First-principles data

Compound & Space group & Case & Theory & Result \\
\hline
6H-perovskite Ru$_2$CaBa$_3$O$_9$ & - & potassium at an interstitial site (K$_{\mathrm{i}}$) & DFT-r2SCAN & binding energy of a single interstitial K atom -2.03 eV; voltage for inserting one potassium atom -2.03 V; excess volume of the cell with one added K atom over the pristine cell 30.2 Å³; change in total magnetic moment of the cell on adding one K atom 1 Bohr magnetons \\
Al$_4$GaCu$_7$ & P$\bar{1}$ & - & DFT-r2SCAN & volumetric mass density 6.78 g/cc; formation energy with respect to competing phases 38 meV atom⁻¹; cohesive energy (E$_{coh}$) 3.88 eV atom⁻¹; density of states at the Fermi energy 0.19 per eV per atom \\